Computed values

Q: What does r2SCAN with HSE06's shift give for amorphous Ge44Sb25Se31 (remark: a learned potential made the glass; this method failed a lab check: Tauc gap, between like materials)?
A: The computed optical gap E_opt from Tauc extrapolation is 0.417 eV.

Q: What does r2SCAN with HSE06's shift give for a-GeSbSe (atomic ratio Ge:Sb:Se = 13:15:72) (remark: a learned potential made the glass; this method failed a lab check: Tauc gap, between like materials)?
A: The computed optical gap E_opt from Tauc extrapolation is 1.50 eV.

Task: estimate the r2SCAN with HSE06's shift result for a-Ca16Si16Al8O60 (remark: a learned potential made the glass).
Answer: computed optical gap E_opt from Tauc extrapolation 6.24 eV and refractive index at 633 nm 1.630

Q: What does r2SCAN with HSE06's shift give for amorphous Zr66Si15Al10Ti9 oxide (remark: a learned potential made the glass)?
A: The computed optical gap E_opt from Tauc extrapolation is 4.79 eV and the refractive index at 633 nm is 2.042.

Q: What does r2SCAN with HSE06's shift give for a-Al25.3Mg18.3O56.3 (remark: a learned potential made the glass)?
A: The computed optical gap E_opt from Tauc extrapolation is 4.93 eV and the refractive index at 633 nm is 1.675.

Task: estimate the r2SCAN with HSE06's shift result for amorphous Ge22Ga14Te64 (remark: a learned potential made the glass; this method failed a lab check: Tauc gap, between like materials).
Answer: computed optical gap E_opt from Tauc extrapolation 0.650 eV

Q: What does r2SCAN with HSE06's shift give for a-Si–Al–Y–O–N (23.6 at.% Si, 12.8 at.% Al, 2.3 at.% Y, 44.1 at.% O and 17.2 at.% N) (remark: a learned potential made the glass)?
A: The computed optical gap E_opt from Tauc extrapolation is 5.19 eV and the refractive index at 633 nm is 1.724.

Q: What does r2SCAN with HSE06's shift give for a-Hf–La–O–N (21.4 at.% Hf, 15.5 at.% La, 56.7 at.% O and 6.3 at.% N) (remark: a learned potential made the glass)?
A: The computed optical gap E_opt from Tauc extrapolation is 4.27 eV and the refractive index at 633 nm is 2.129.